Calculated properties

Crystal; Symmetry; System; Functional; Result
NiCu; -; (001) film, about 8 Å thick ({311} on the underlying cubic axes); DFT (LDA); "length of lattice vector a 2.454 Å; b lattice parameter 8.115 Å; mean NN distance 2.401 Å; distance between the outermost atomic planes 7.203 Å"
Ga2SeS; #160; -; PBE+D3(BJ); "length of lattice vector a 3.694 Å; unit-cell parameter c 23.41 Å; crystallographic density Dx 4.512 g/cc; mean NN distance 2.418 Å; mean interlayer spacing ⟨d⟩ 7.802 Å"
Zn2Al3; -; (010) film, about 14 Å thick ({110} on the underlying cubic axes); DFT (PBEsol); "length of lattice vector a 2.783 Å; b lattice parameter 4.809 Å; mean NN distance 2.749 Å; distance between the outermost atomic planes 12.53 Å"
MgZnSSe; #156; Te substituting for Se, 1 in 9; DFT (PBEsol); "length of lattice vector a 4.022 Å; unit-cell parameter c 6.522 Å; mean distance between the dopant and its 4 nearest neighbours 2.639 Å; ΔV_atom/V_atom 1.334 %"